At the GGA-PBEsol level, wurtzite silver monobromide [No. 186] shows a wavenumber of the lowest-lying optical phonon at the Brillouin zone centre (negative if imaginary) of 20.11 cm-1.